Calculated properties

- decomposition of MoCl<sub>3</sub>* into MoCl<sub>2</sub>* and Cl* over the Mo/Si-terminated (110) facet of MoSi<sub>2</sub> in its tetragonal phase: harmonic transition-state theory on optB88-vdW//rev-vdW-DF2 (remark: the same calculation in rev-vdW-DF2 missed its lab check on barriers; no saddle, and the path may rise further) log10(k<sub>1</sub>/s⁻¹), forward step, T = 200 °C 11.8, log10(k<sub>1</sub>/s⁻¹), forward step, T = 300 °C 11.9, log10(k<sub>1</sub>/s⁻¹), forward step, T = 400 °C 11.9, log10 of the reverse rate coefficient in s⁻¹ per surface site at 300 °C, for unit coverages of the reacting species 11.4
- reaction HCl* → Cl* + H* on Ni/Si-terminated NiSi(111) precovered with 2.6 Si per nm², supercell area of 1.16 nm²: harmonic transition-state theory on optB88-vdW//rev-vdW-DF2 (remark: the same calculation in rev-vdW-DF2 missed its lab check on clean surfaces' barriers) log10(k<sub>1</sub>/s⁻¹), forward step, T = 200 °C 10.7, log10(k<sub>1</sub>/s⁻¹), forward step, T = 300 °C 10.8, log10(k<sub>1</sub>/s⁻¹), forward step, T = 400 °C 10.9, log10 of the reverse rate coefficient in s⁻¹ per surface site at 300 °C, for unit coverages of the reacting species 0.5, log10 of the reactive sticking coefficient at 300 °C -0.8
- CHCHO* dissociation into HCO* and CH* on Cu(111): harmonic transition-state theory on rev-vdW-DF2 (remark: this method missed its lab check on barriers) log10(k<sub>1</sub>/s⁻¹), forward step, T = 200 °C -6.3, log10(k<sub>1</sub>/s⁻¹), forward step, T = 300 °C -2.9, log10(k<sub>1</sub>/s⁻¹), forward step, T = 400 °C -0.6, log10 of the reverse rate coefficient in s⁻¹ per surface site at 300 °C, for unit coverages of the reacting species 11.4
- reaction Ir(EtCp)(chd)* → Ir(chd)* + (EtCp)* on Ir(111), chd: 1,3-cyclohexadiene: harmonic transition-state theory on r2SCAN+rVV10//rev-vdW-DF2 (remark: the same calculation in rev-vdW-DF2 missed its lab check on barriers; DFT didn't follow the whole path; the saddle is mainly another motion than the bond's breaking) log10(k<sub>1</sub>/s⁻¹), forward step, T = 200 °C 9.8, log10(k<sub>1</sub>/s⁻¹), forward step, T = 300 °C 10.3, log10(k<sub>1</sub>/s⁻¹), forward step, T = 400 °C 10.7, log10 of the reverse rate coefficient in s⁻¹ per surface site at 300 °C, for unit coverages of the reacting species -17.2, log10 of the reactive sticking coefficient at 300 °C 0.0
- the reaction NH2* + O* → NH* + OH* on Mo(321): harmonic transition-state theory on rev-vdW-DF2 (remark: this method missed its lab check on barriers) lg(k<sub>f</sub>/s⁻¹) at 200 °C, site-normalised, unit coverages 2.5, lg(k<sub>f</sub>/s⁻¹) at 300 °C, site-normalised, unit coverages 4.3, lg(k<sub>f</sub>/s⁻¹) at 400 °C, site-normalised, unit coverages 5.5, log10 of the reverse rate coefficient in s⁻¹ per surface site at 300 °C, for unit coverages of the reacting species 7.1
- elementary step RuO(CHD)* → RuO* + CHD* over Ru(10-11), chd: 1,3-cyclohexadiene: harmonic transition-state theory on optB88-vdW//rev-vdW-DF2 (remark: the same calculation in rev-vdW-DF2 missed its lab check on barriers; the path may rise further; only an estimate, as no saddle converged) log10(k<sub>1</sub>/s⁻¹), forward step, T = 200 °C 1.6, log10(k<sub>1</sub>/s⁻¹), forward step, T = 300 °C 3.6, log10(k<sub>1</sub>/s⁻¹), forward step, T = 400 °C 5.0, log10 of the reverse rate coefficient in s⁻¹ per surface site at 300 °C, for unit coverages of the reacting species 3.8
- the reaction CHCHCCHCH* → CHCHC* + C2H2* on Si-terminated PtSi(011) (axes b < a < c): harmonic transition-state theory on r2SCAN+rVV10//rev-vdW-DF2 (remark: the same calculation in rev-vdW-DF2 missed its lab check on barriers) log10(k<sub>1</sub>/s⁻¹), forward step, T = 200 °C -16.0, log10(k<sub>1</sub>/s⁻¹), forward step, T = 300 °C -10.8, log10(k<sub>1</sub>/s⁻¹), forward step, T = 400 °C -7.1
- SiHCl<sub>3</sub>_ads → SiCl<sub>3</sub>_ads + H_ads on silicon-terminated TiSi<sub>2</sub>(111) with the C54 structure: harmonic transition-state theory on RPBE//rev-vdW-DF2 (remark: an adsorbed state has a lower form, perhaps behind a barrier; a pose with a barely broken bond is lower; an earlier saddle may be higher; only an estimate, as no saddle converged; the reactant is unbound in this method, so this means little) log10(k<sub>1</sub>/s⁻¹), forward step, T = 200 °C 9.7, log10(k<sub>1</sub>/s⁻¹), forward step, T = 300 °C 10.0, log10(k<sub>1</sub>/s⁻¹), forward step, T = 400 °C 10.3
- CH<sub>2</sub>C(ads) → CH<sub>2</sub>(ads) + C(ads) on mixed-terminated (N/Ti) TiN(100): harmonic transition-state theory on RPBE//rev-vdW-DF2 (remark: the surface itself rearranges; only an estimate, as no saddle converged) log10(k<sub>1</sub>/s⁻¹), forward step, T = 200 °C -7.1, log10(k<sub>1</sub>/s⁻¹), forward step, T = 300 °C -3.3, log10(k<sub>1</sub>/s⁻¹), forward step, T = 400 °C -0.7, log10 of the reverse rate coefficient in s⁻¹ per surface site at 300 °C, for unit coverages of the reacting species 13.1
- the reaction Rh(acac)3* → Rh(CH3C(O)CHC(CH2)O)(acac)2* + H* on Rh(111) precovered with 7.6 H per nm², 1.57 nm² cell, acac: acetylacetonate: harmonic transition-state theory on optB88-vdW//rev-vdW-DF2 (remark: the same calculation in rev-vdW-DF2 missed its lab check on clean surfaces' barriers; may be too fast, as any rise to the separated fragments isn't counted) log10(k<sub>1</sub>/s⁻¹), forward step, T = 200 °C 7.0, log10(k<sub>1</sub>/s⁻¹), forward step, T = 300 °C 8.1, log10(k<sub>1</sub>/s⁻¹), forward step, T = 400 °C 8.8
- fragmentation of adsorbed Ti(C<sub>2</sub>H<sub>5</sub>)F<sub>3</sub> into TiF<sub>3</sub> and C<sub>2</sub>H<sub>5</sub> adspecies on Al-terminated Al<sub>3</sub>Ti(110): harmonic transition-state theory on rev-vdW-DF2 (remark: this method missed its lab check on barriers) log10(k<sub>1</sub>/s⁻¹), forward step, T = 200 °C 3.9, log10(k<sub>1</sub>/s⁻¹), forward step, T = 300 °C 5.7, log10(k<sub>1</sub>/s⁻¹), forward step, T = 400 °C 6.9, log10 of the reverse rate coefficient in s⁻¹ per surface site at 300 °C, for unit coverages of the reacting species 9.7
- reaction Ir(CH<sub>2</sub>CHCH<sub>2</sub>)(CO)<sub>3</sub>* → Ir(CO)<sub>3</sub>* + CH<sub>2</sub>CHCH<sub>2</sub>* on Si-terminated IrSi(011) (axes b < a < c): harmonic transition-state theory on r2SCAN+rVV10//rev-vdW-DF2 (remark: the same calculation in rev-vdW-DF2 missed its lab check on barriers) log10(k<sub>1</sub>/s⁻¹), forward step, T = 200 °C 10.1, log10(k<sub>1</sub>/s⁻¹), forward step, T = 300 °C 10.7, log10(k<sub>1</sub>/s⁻¹), forward step, T = 400 °C 11.2, log10 of the reverse rate coefficient in s⁻¹ per surface site at 300 °C, for unit coverages of the reacting species 0.0, log10 of the reactive sticking coefficient at 300 °C 0.0
- reaction SiClF<sub>2</sub>* → SiClF* + F* on Ru/Si-terminated CsCl-type RuSi(110): harmonic transition-state theory on optB88-vdW//rev-vdW-DF2 (remark: the same calculation in rev-vdW-DF2 missed its lab check on barriers) log10(k<sub>1</sub>/s⁻¹), forward step, T = 200 °C 0.9, log10(k<sub>1</sub>/s⁻¹), forward step, T = 300 °C 3.0, log10(k<sub>1</sub>/s⁻¹), forward step, T = 400 °C 4.4, log10 of the reverse rate coefficient in s⁻¹ per surface site at 300 °C, for unit coverages of the reacting species 8.5
- SiCl<sub>2</sub>* → SiCl* + Cl* on the Si-terminated NiSi<sub>2</sub>(111) surface: harmonic transition-state theory on rev-vdW-DF2 (remark: this method missed its lab check on barriers) log10(k<sub>1</sub>/s⁻¹), forward step, T = 200 °C 10.7, log10(k<sub>1</sub>/s⁻¹), forward step, T = 300 °C 11.0, log10(k<sub>1</sub>/s⁻¹), forward step, T = 400 °C 11.2, log10 of the reverse rate coefficient in s⁻¹ per surface site at 300 °C, for unit coverages of the reacting species 8.7, log10 of the reactive sticking coefficient at 300 °C 0.0
- Al(C<sub>2</sub>H<sub>5</sub>)Br<sub>2</sub>* decomposition to AlBr<sub>2</sub>* + C<sub>2</sub>H<sub>5</sub>* on an Al-terminated γ-TiAl(110) slab: harmonic transition-state theory on RPBE//rev-vdW-DF2 log10(k<sub>1</sub>/s⁻¹), forward step, T = 200 °C 8.8, log10(k<sub>1</sub>/s⁻¹), forward step, T = 300 °C 9.4, log10(k<sub>1</sub>/s⁻¹), forward step, T = 400 °C 9.8, log10 of the reverse rate coefficient in s⁻¹ per surface site at 300 °C, for unit coverages of the reacting species 9.8, log10 of the reactive sticking coefficient at 300 °C -0.8
- reaction Ru(acac)* → Ru(CH3C(O)CC(CH3)O)* + H* on Al-terminated RuAl(100), acac: acetylacetonate: harmonic transition-state theory on r2SCAN+rVV10//rev-vdW-DF2 (remark: the same calculation in rev-vdW-DF2 missed its lab check on barriers; the barrier may be too low, as DFT didn't follow the whole path) log10(k<sub>1</sub>/s⁻¹), forward step, T = 200 °C -0.3, log10(k<sub>1</sub>/s⁻¹), forward step, T = 300 °C 2.1, log10(k<sub>1</sub>/s⁻¹), forward step, T = 400 °C 3.7, log10 of the reverse rate coefficient in s⁻¹ per surface site at 300 °C, for unit coverages of the reacting species 9.0
- the reaction Ta((CH3)3CN)(N(CH3)2)2(NH)* → Ta((CH3)3CN)(HN(CH3)2)(N(CH3)2)N* on N-terminated ε-TaN(10-11): harmonic transition-state theory on optB88-vdW//rev-vdW-DF2 (remark: the same calculation in rev-vdW-DF2 missed its lab check on barriers) log10(k<sub>1</sub>/s⁻¹), forward step, T = 200 °C 2.5, log10(k<sub>1</sub>/s⁻¹), forward step, T = 300 °C 4.4, log10(k<sub>1</sub>/s⁻¹), forward step, T = 400 °C 5.8, log10(k<sub>rev</sub>/s⁻¹) at 300 °C 4.4
- the reaction SiCl2OCH3* → CH3O* + SiCl2* on Si-terminated TaSi2(10-12): harmonic transition-state theory on optB88-vdW//rev-vdW-DF2 (remark: the same calculation in rev-vdW-DF2 missed its lab check on barriers) log10(k<sub>1</sub>/s⁻¹), forward step, T = 200 °C 8.9, log10(k<sub>1</sub>/s⁻¹), forward step, T = 300 °C 9.6, log10(k<sub>1</sub>/s⁻¹), forward step, T = 400 °C 10.1, log10 of the reverse rate coefficient in s⁻¹ per surface site at 300 °C, for unit coverages of the reacting species 11.8
- reaction Ti(N(CH3)2)* → Ti* + N(CH3)2* on Si-terminated TiSi(210) (axes b < c < a): harmonic transition-state theory on r2SCAN+rVV10//rev-vdW-DF2 (remark: the same calculation in rev-vdW-DF2 missed its lab check on barriers) log10(k<sub>1</sub>/s⁻¹), forward step, T = 200 °C 0.5, log10(k<sub>1</sub>/s⁻¹), forward step, T = 300 °C 2.7, log10(k<sub>1</sub>/s⁻¹), forward step, T = 400 °C 4.3, log10 of the reverse rate coefficient in s⁻¹ per surface site at 300 °C, for unit coverages of the reacting species 11.1
- reaction CH2NH* → CH2N* + H* on Si-terminated ZrSi2(021) (axes c < a < b): harmonic transition-state theory on r2SCAN+rVV10//rev-vdW-DF2 (remark: the same calculation in rev-vdW-DF2 missed its lab check on barriers) log10(k<sub>1</sub>/s⁻¹), forward step, T = 200 °C 1.6, log10(k<sub>1</sub>/s⁻¹), forward step, T = 300 °C 3.6, log10(k<sub>1</sub>/s⁻¹), forward step, T = 400 °C 5.1, log10 of the reverse rate coefficient in s⁻¹ per surface site at 300 °C, for unit coverages of the reacting species -0.5, log10 of the reactive sticking coefficient at 300 °C 0.0
- the reaction CH2C(CH)N* → CHC(CH)N* + H* on Si-terminated CoSi2(111): harmonic transition-state theory on optB88-vdW//rev-vdW-DF2 (remark: the same calculation in rev-vdW-DF2 missed its lab check on barriers) log10(k<sub>1</sub>/s⁻¹), forward step, T = 200 °C 2.4, log10(k<sub>1</sub>/s⁻¹), forward step, T = 300 °C 4.3, log10(k<sub>1</sub>/s⁻¹), forward step, T = 400 °C 5.7, log10 of the reverse rate coefficient in s⁻¹ per surface site at 300 °C, for unit coverages of the reacting species 8.7
- reaction Al(iPr-amd)(C2H5)2* → Al(iPr-amd)(C2H5)* + C2H5* on Al/Ni-terminated NiAl(110), iPr-amd: N,N'-diisopropylacetamidinate: harmonic transition-state theory on r2SCAN+rVV10//rev-vdW-DF2 (remark: the same calculation in rev-vdW-DF2 missed its lab check on barriers) log10(k<sub>1</sub>/s⁻¹), forward step, T = 200 °C 2.9, log10(k<sub>1</sub>/s⁻¹), forward step, T = 300 °C 4.4, log10(k<sub>1</sub>/s⁻¹), forward step, T = 400 °C 5.4, log10 of the reverse rate coefficient in s⁻¹ per surface site at 300 °C, for unit coverages of the reacting species 1.8, log10 of the reactive sticking coefficient at 300 °C -6.1
- dissociation of adsorbed CNH<sub>2</sub> into adsorbed CNH and H on the Hf/N-terminated HfN(100) surface: harmonic transition-state theory on r2SCAN+rVV10//rev-vdW-DF2 (remark: the same calculation in rev-vdW-DF2 missed its lab check on barriers; the program warned about an electronic state) log10(k<sub>1</sub>/s⁻¹), forward step, T = 200 °C 7.5, log10(k<sub>1</sub>/s⁻¹), forward step, T = 300 °C 8.5, log10(k<sub>1</sub>/s⁻¹), forward step, T = 400 °C 9.2, log10 of the reverse rate coefficient in s⁻¹ per surface site at 300 °C, for unit coverages of the reacting species -3.3
- surface reaction MoO<sub>2</sub>(NH<sub>2</sub>)Br<sub>2</sub>(ads) + H(ads) → MoO<sub>2</sub>(NH<sub>2</sub>)Br(ads) + HBr(ads) on Mo/N-terminated β-Mo<sub>2</sub>N(001): harmonic transition-state theory on optB88-vdW//rev-vdW-DF2 (remark: the same calculation in rev-vdW-DF2 missed its lab check on barriers; a much lower path may exist; only an estimate, as no saddle converged) lg(k<sub>f</sub>/s⁻¹) at 200 °C, site-normalised, unit coverages -7.9, lg(k<sub>f</sub>/s⁻¹) at 300 °C, site-normalised, unit coverages -4.5, lg(k<sub>f</sub>/s⁻¹) at 400 °C, site-normalised, unit coverages -2.1, log10 of the reverse rate coefficient in s⁻¹ per surface site at 300 °C, for unit coverages of the reacting species 3.0